First-principles data

According to DFT (r2SCAN), VAuO2 (No. 166) (without spin polarization) has a mean density of states in a window of roughly ±0.4 eV centred on E_F of 0.678 states/eV per atom.
According to rSCAN, TaSi2C3 (P3m1) (-1.6% biaxial strain in the (0001) plane) has a mean density of states in a window of roughly ±0.4 eV centred on E_F of 0.198 states/eV per atom.